LaYGa2O6 (space group No. 82) by r²SCAN+rVV10 → theoretical band gap 3.99 eV
NiScRhO5 (space group No. 14) by HSE06 → theoretical band gap 1.18 eV
rhombohedral Sb2Se3 by G0W0 with spin-orbit coupling → theoretical band gap 0.21 eV; vs experiment: Sb2Se3 (Pnma): band gap = 1.2 eV (300 K)
K2GeSi (space group P23) by HSE06 → theoretical band gap 1.51 eV